First-principles data

* C6H11Cl3O2 [P21]: r2SCAN+rVV10 heat of formation -0.40 eV/atom
* Hf1 In4 Pd5 [P4/mmm, #123]: r2SCAN heat of formation -0.60 eV/atom
* B6 Fe1 Li6 Mn5 O18 [Pm, #6]: r2SCAN+U heat of formation -2.40 eV/atom
* As1 Ga1 O1 V1 [P4/nmm, #129]: r2SCAN heat of formation -1.04 eV/atom
* Mg1 Ni14 Ti1 [P4/mmm, #123]: r2SCAN heat of formation -0.10 eV/atom
* Br6 Cu1 Np1 Tl1 [P-31c, #163]: r2SCAN+U+rVV10 heat of formation -1.20 eV/atom
* Ca1 La4 Sb5 [Immm, #71]: r2SCAN+rVV10 heat of formation -1.38 eV/atom
* Ac2 Bi1 Rb3 S6 [C2/m, #12]: r2SCAN+rVV10 heat of formation -1.76 eV/atom
* Br4 F2 Rb2 U1 [C2/m, #12]: r2SCAN+U heat of formation -2.46 eV/atom
* Au1 Ba5 [Cm, #8]: r2SCAN heat of formation -0.26 eV/atom
* La3 P1 Sb1 [Pnma, #62]: r2SCAN+rVV10 heat of formation -1.36 eV/atom
* I3 In1 Li1 Rb1 [P21/m, #11]: r2SCAN+rVV10 heat of formation -1.16 eV/atom
* MnCoB [Fmmm]: r2SCAN heat of formation -0.22 eV/atom
* Mn1 Pt2 [I41/amd, #141]: r2SCAN heat of formation -0.60 eV/atom
* Mg2 Na3 O6 W1 [C2/m, #12]: r2SCAN+U heat of formation -2.40 eV/atom
* Th3CmO8 [R-3m, #166]: r2SCAN heat of formation -3.89 eV/atom
* C4H10N2O10Zn [C2/c, #15]: r2SCAN+rVV10 heat of formation -0.61 eV/atom
* Cr1 O2 Po1 [R-3m, #166]: r2SCAN+U heat of formation -1.38 eV/atom
* La4 O24 Te3 Ti5 [P1, #1]: r2SCAN heat of formation -2.84 eV/atom
* Bi17 O33 W3 [P1, #1]: r2SCAN+U heat of formation -1.53 eV/atom
* Mg1 Mn1 O8 Pa2 [C2, #5]: r2SCAN heat of formation -3.22 eV/atom
* Fe1 Ga3 La1 [Pm-3m, #221]: r2SCAN heat of formation -0.41 eV/atom
* Cr3 Ir5 [Amm2, #38]: r2SCAN heat of formation -0.24 eV/atom
* Ru2 Sb1 Te3 [Pm, #6]: r2SCAN heat of formation -0.34 eV/atom
* Cl6 In2 Li1 Y1 [P21/c, #14]: r2SCAN+rVV10 heat of formation -1.91 eV/atom
* C1 La3 Pd1 [C2/m, #12]: r2SCAN heat of formation -0.42 eV/atom
* As2 O6 Pa1 Rb1 [R-3, #148]: r2SCAN heat of formation -2.31 eV/atom
* Al1 Co1 Ga2 Ir2 Ti3 [Amm2, #38]: r2SCAN heat of formation -0.77 eV/atom
* Au1 Ga3 Hf4 [Pmm2, #25]: r2SCAN heat of formation -0.54 eV/atom
* Au6ZnSb [P4/mmm]: r2SCAN heat of formation 0.01 eV/atom
* Bi2 La4 P1 Te1 [P2/m, #10]: r2SCAN+rVV10 heat of formation -1.56 eV/atom
* CaNiGe2Si [I4mm]: r2SCAN heat of formation -0.44 eV/atom